Compound; Case; Method; Remark; Result
CuCl (110); ligand transfer Cl* + Sn(acac)2 → acac* + SnCl(acac), which hands acac to a top Cu atom (originally bonded to 3 Cl), 1.60 nm² surface cell; RPBE//r2SCAN+rVV10; "not checked against measurements; the whole slab distorted, so it may not be the real surface"; "adsorption energy E_ads prior to reaction, with negative values for exothermic adsorption 0.23 eV; energy of the adsorbed products relative to the separated reactants, before desorption 1.26 eV; energy of reaction from isolated reactants to desorbed products, with the surface in its most stable structure found 0.74 eV"
amorphous Si3N4 with 4.3 NH2 and 4.3 NH per nm²; "etch step (*N)SiF3 + HF(g) → *NH + SiF4(g) (HF breaking the last Si-N back bond; once the site has reacted with 2 HF), at the Si that starts bonded to F at 1.57, F at 1.58, F at 1.59 and N at 1.68 Å, whose 1.68 Å bond breaks, 1.16 nm² cell"; HSE06-D3(BJ)//r2SCAN+rVV10; "not checked against measurements; one patch of a glass that a learned potential made; one site of one small amorphous model; the reference surface relaxed to a lower form; the surface is metastable, as it has a lower form"; adsorption energy ΔE_ads of the unreacted species (more negative = more strongly bound) -0.76 eV
bare Si0.5Ge0.5(100) with buckled dimers (p(2×2)); etch step CHF3(g) → CHF2 (on 1 Ge) + F (on 1 Si) (CHF3 breaking its C-F bond), 1.22 nm² surface cell; RPBE//r2SCAN+rVV10; "not checked against measurements; one random arrangement of the alloy"; "adsorption energy ΔE_ads of the unreacted species (more negative = more strongly bound) 0.15 eV; ΔE_rxn from isolated reactants to product -1.52 eV"
clean Ge(111)-(2×2) with adatoms; "reaction BCl3(g) → BCl2* + Cl* (dissociative adsorption; BCl2 goes to the Ge rest atom and Cl to the Ge adatom) at an adatom and the nearest rest atom (bare Ge and bare Ge), 1.66 nm² surface cell"; HSE06-D3(BJ)//r2SCAN+rVV10; not checked against measurements; "E_ads of the unreacted molecule (negative = bound) -1.18 eV; energy of reaction, from isolated reactants to product -1.16 eV"
adsorbate-free Ta(110); reaction MoF6 → MoF5* + F* (dissociative adsorption), 1.23 nm² surface cell; rev-vdW-DF2//r2SCAN+rVV10; "not checked against measurements; the path was followed in a higher electronic state"; E_ads of the unreacted molecule (negative = bound) -3.05 eV
clean MgO(100) surface; etch step CCl4(g) → CCl3 (on 2 Mg) + Cl (on 2 Mg), where the CCl3 is held only through its Cl, with no bond from its C to the surface (CCl4 breaking its C-Cl bond), 1.41 nm² surface cell; r2SCAN+rVV10; not checked against measurements; adsorption energy ΔE_ads of the unreacted species (more negative = more strongly bound) -0.54 eV
Si(100)-(2×1):Cl with one Cl on each dimer atom; "etch step (*Si)2(*SiCl)SiCl + Cl(g) → (*Si)(*SiCl)SiCl2 + *Si• (Cl• breaking the Si-Si back bond; biaxially strained by -2%), 1.14 nm² surface cell"; RPBE//r2SCAN+rVV10; "not checked against measurements; its electronic state is in doubt; the radical is already chemically bound; without the halogen atom's spin-orbit coupling"; adsorption energy E_ads prior to reaction, with negative values for exothermic adsorption -0.76 eV
otherwise clean (110)-oriented InAs surface; "reaction AsH2C(CH3)3(g) + Cl* → AsHC(CH3)3* + HCl(g) (exchange with a surface group; the molecule's H atom bonds to the surface group's Cl atom, and the rest of the molecule stays on the surface) at a surface In atom, As-H at a neighbouring site, 1.57 nm² periodic surface cell"; HSE06-D3(BJ)//r2SCAN+rVV10; not checked against measurements; "E_ads of the unreacted molecule (negative = bound) -1.33 eV; E(separated products) − E(separated reactants) 0.54 eV"
uncovered monoclinic HfO2 (-111); etch step Cl2(g) → Cl (on 1 Hf and 1 O) + Cl (on 1 Hf), with the surface's Hf-O parted (Cl2 breaking its Cl-Cl bond), 1.31 nm² surface cell; HSE06-D3(BJ)//r2SCAN+rVV10; not checked against measurements; "adsorption energy E_ads prior to reaction, with negative values for exothermic adsorption -0.66 eV; reaction energy referenced to the separated reactants -0.99 eV"
hydrogen-covered InN(0001); reaction GaCl(g) + H* → GaHCl* (insertion in a surface bond) at a surface In atom, three-quarters of the surface atoms H-terminated, A = 1.30 nm² per cell; HSE06-D3(BJ)//r2SCAN+rVV10; not checked against measurements; "E_ads of the unreacted molecule (negative = bound) -1.93 eV; energy of reaction, from isolated reactants to product -2.06 eV"
amorphous SiO2 with 1.4 free OH per nm²; ligand transfer O* + WOF4 → O-WOF3* + F*, which hands F to a top Si atom (originally bonded to 4 O), 1.45 nm² surface cell; rev-vdW-DF2//r2SCAN+rVV10; "not checked against measurements; one patch of a glass that a learned potential made; the site is in a strained three-membered ring; the surface is metastable, as it has a lower form"; "adsorption energy E_ads prior to reaction, with negative values for exothermic adsorption -0.79 eV; reaction energy referenced to the separated reactants -1.75 eV; best-site reaction energy, ΔEr, with the separated reactants as the zero of energy -1.87 eV"
GaN(10-10) terminated by Ga–NH2 and N–H groups (one per surface Ga and N, respectively); reaction N-H* + GaCl3 → N-GaCl2* + HCl (first ligand exchange), 0.99 nm² supercell; rev-vdW-DF2//r2SCAN+rVV10; not checked against measurements; "binding energy of the reactant to the surface (negative if bound) -2.09 eV; net energy change from isolated reactants to isolated products -0.83 eV; reaction energy ΔE at the best site sampled, with reactants and products at infinite separation -1.15 eV; energy of reaction with all products still adsorbed, relative to the isolated reactants -2.36 eV; ΔE for desorption of the volatile product 1.53 eV"
hydrogen-covered AlN(000-1); "reaction Mg(C5H5)2(g) + H* → MgC5H5* + C5H6(g) (exchange with a surface group; the molecule's C atom bonds to the surface group's H atom, and the rest of the molecule stays on the surface) at a surface N atom, three-quarters of the surface atoms H-terminated, A = 1.00 nm² per cell"; r2SCAN+rVV10; not checked against measurements; "E_ads of the unreacted molecule (negative = bound) -0.97 eV; E(adsorbed products) − E(separated reactants), before desorption -0.59 eV; energy cost of desorbing the gaseous product from the surface 0.61 eV"
InF3 (01-12); ligand transfer F* + AlH(CH3)2 → H* + AlF(CH3)2, which hands H to a top In atom (originally bonded to 6 F), 1.17 nm² surface cell; HSE06-D3(BJ)//r2SCAN+rVV10; not checked against measurements; "adsorption energy E_ads prior to reaction, with negative values for exothermic adsorption -2.47 eV; energy of reaction between the separated reactants and the separated products -0.74 eV; energy of the adsorbed products relative to the separated reactants, before desorption -2.56 eV; desorption energy of the gaseous reaction product 1.82 eV"
H-covered Ge(001)-2×1; "reaction GeH3SiH3(g) + H* → GeH3* + SiH4(g) (exchange with a surface group; the two bonds swap partners) at a surface Sn atom next to Ge, 2.56 nm² surface cell"; HSE06-D3(BJ)//r2SCAN+rVV10; not checked against measurements; "E_ads of the unreacted molecule (negative = bound) -0.53 eV; overall reaction energy at the best site found, separated reactants to separated products -0.60 eV"
fluorinated hexagonal wurtzite (P6_3mc) ZnO(10-10) with 11.9 F/nm²; ligand transfer F* + CF3COOH → CF3COO* + HF, which hands CF3COO to a top Zn atom (originally bonded to 4 F and 1 O), 1.34 nm² surface cell; r2SCAN+rVV10; "not checked against measurements; the surface is metastable, as it has a lower form"; "adsorption energy E_ads prior to reaction, with negative values for exothermic adsorption -1.09 eV; energy of the adsorbed products relative to the separated reactants, before desorption -0.65 eV; energy of reaction from isolated reactants to desorbed products, with the surface in its most stable structure found -0.34 eV"
clean TiN(100); reaction SiCl4 → SiCl3* + Cl* (dissociative adsorption), 1.16 nm² surface cell; RPBE//r2SCAN+rVV10; not checked against measurements; "E_ads of the unreacted molecule (negative = bound) -0.25 eV; energy of reaction, from isolated reactants to product -0.57 eV; E(product, best site found) − E(separated reactants) -1.24 eV"
Ir(111), with a quarter layer of O in fcc hollows (2×2); reaction Ru(EtCp)2 → Ru(EtCp)* + EtCp* (dissociative adsorption), 1.02 nm² cell; RPBE//r2SCAN+rVV10; not checked against measurements; "E_ads of the unreacted molecule (negative = bound) 0.48 eV; energy of reaction, from isolated reactants to product 1.48 eV; E(product, best site found) − E(separated reactants) 1.20 eV"
bare zinc-blende ZnS(110); etch step SF6(g) → F and SF5, at the surface (SF6 breaking its S-F bond), 1.22 nm² surface cell; RPBE//r2SCAN+rVV10; not checked against measurements; "adsorption energy E_ads prior to reaction, with negative values for exothermic adsorption 0.22 eV; best-site reaction energy, ΔEr, with the separated reactants as the zero of energy 1.50 eV"
hydroxylated monoclinic ZrO2(-111), with 4.5 bridging OH per nm²; reaction O-H* + Ti(OiPr)4 → O-Ti(OiPr)3* + iPrOH (first ligand exchange), 1.33 nm² cell; HSE06-D3(BJ)//r2SCAN+rVV10; "not checked against measurements; includes a rearrangement of the surface"; binding energy of the reactant to the surface (negative if bound) -3.69 eV
α-Al2O3 (1-102) surface without adsorbates; etch step Cl2(g) → Cl (on 1 Al) + Cl (on 1 O) (Cl2 breaking its Cl-Cl bond), 1.22 nm² surface cell; rev-vdW-DF2//r2SCAN+rVV10; not checked against measurements; "adsorption energy ΔE_ads of the unreacted species (more negative = more strongly bound) -0.77 eV; ΔE_rxn from isolated reactants to product -0.47 eV"
hydroxylated β-Ga2O3(010), with 5.8 terminal OH and 5.8 bridging OH per nm²; reaction O-H* + GaI3 → O-GaI2* + HI (first ligand exchange), 1.37 nm² cell; ωB97M-V//r2SCAN+rVV10; not checked against measurements; "E_ads of the unreacted molecule (negative = bound) -1.79 eV; E(separated products) − E(separated reactants) -1.10 eV; E(adsorbed products) − E(separated reactants), before desorption -1.08 eV; energy cost of desorbing the gaseous product from the surface -0.02 eV"
2×1 reconstructed (001) surface of 3C-SiC covered with H; "reaction SiH2Cl2(g) + H* → SiH2Cl* + HCl(g) (exchange with a surface group; the two bonds swap partners) at a surface Si atom, 1.52 nm² surface cell"; RPBE//r2SCAN+rVV10; not checked against measurements; "E_ads of the unreacted molecule (negative = bound) 0.21 eV; E(separated products) − E(separated reactants) 1.12 eV; E(adsorbed products) − E(separated reactants), before desorption 1.26 eV; energy cost of desorbing the gaseous product from the surface -0.14 eV"
clean InSb(110); "reaction Al(CH3)3(g) → Al(CH3)2* + CH3* (dissociative adsorption; Al(CH3)2 goes to the Sb atom and CH3 to the In atom) at two bonded surface atoms (bare In and bare Sb), 1.80 nm² cell"; rev-vdW-DF2//r2SCAN+rVV10; not checked against measurements; "E_ads of the unreacted molecule (negative = bound) -0.59 eV; energy of reaction, from isolated reactants to product -0.55 eV"
clean InP(001)-2×4 with mixed dimers; "reaction NH3(g) → NH2* + H* (dissociative adsorption; NH2 goes to the In atom and H to the P atom) at the two atoms of one dimer (bare In and bare P), 2.77 nm² supercell"; RPBE//r2SCAN+rVV10; not checked against measurements; "binding energy of the reactant to the surface (negative if bound) -0.40 eV; reaction energy ΔEr with respect to the isolated reactants 0.21 eV"
tetragonal SrTiO3(001) (clean, TiO2-terminated); etch step ClF3(g) → Cl (on 2 O) + 3 F (each on 1 Ti) (ClF3 breaking its Cl-F bond), 1.21 nm² surface cell; RPBE//r2SCAN+rVV10; not checked against measurements; "adsorption energy E_ads prior to reaction, with negative values for exothermic adsorption -1.32 eV; reaction energy referenced to the separated reactants -4.04 eV"